{"compound": "BaBeSi", "space_group": "No. 62", "method": "MS-PBEl", "remark": "doubtful: it includes the strain energy of another functional's geometry", "formation energy [eV per atom]": -0.21}
{"compound": "SrLaPd6Au4", "space_group": "Immm", "method": "r2SCAN", "formation energy [eV per atom]": -0.60}
{"compound": "Mn2OSe", "space_group": "No. 43", "method": "PBEsol", "remark": "doubtful: it relaxed to a cell whose proportions differ from the given one's by over 8%", "formation energy [eV per atom]": -0.85}
{"compound": "TaNbMn", "space_group": "No. 46", "method": "r2SCAN", "formation energy [eV per atom]": 0.15}
{"compound": "Sn2SiGe3", "space_group": "No. 156", "method": "TPSS", "formation energy [eV per atom]": 0.09}
{"compound": "MoHfTaC3", "space_group": "No. 44", "method": "PBEsol", "formation energy [eV per atom]": -0.55}
{"compound": "Zn2SiO4 (zinc silicate)", "space_group": "No. 74", "method": "r2SCAN", "formation energy [eV per atom]": -2.12, "measured": "Zn2SiO4 (willemite, R-3): formation enthalpy -1636.5 kJ/mol (298 K)"}
{"compound": "Sr3Ca3PbS8", "space_group": "No. 166", "method": "r²SCAN+rVV10", "formation energy [eV per atom]": -2.05}
{"compound": "CdZnSnSe4", "space_group": "No. 82", "method": "PBEsol+D3(BJ)", "formation energy [eV per atom]": -0.43}
{"compound": "BaSrMg", "space_group": "No. 216", "method": "HSE06", "formation energy [eV per atom]": 0.14}
{"compound": "ordered Bi2S0.5Se1.5Te", "space_group": "No. 160", "method": "r²SCAN+D4", "remark": "doubtful: it includes the strain energy of another functional's geometry", "formation energy [eV per atom]": -0.37}
{"compound": "Ca2Co3Au", "space_group": "No. 166", "method": "vdW-DF-C09", "formation energy [eV per atom]": -0.10}
{"compound": "YRhAuCu", "space_group": "No. 47", "method": "rev-vdW-DF2", "formation energy [eV per atom]": -0.56}
{"compound": "LiHfNO", "space_group": "No. 59", "method": "BLYP", "formation energy [eV per atom]": -2.41}
{"compound": "Na2MoO2Te2", "space_group": "No. 15", "method": "r2SCAN", "formation energy [eV per atom]": -1.32}
{"compound": "ScAu2Sn", "space_group": "No. 123", "method": "AM05", "formation energy [eV per atom]": -0.56}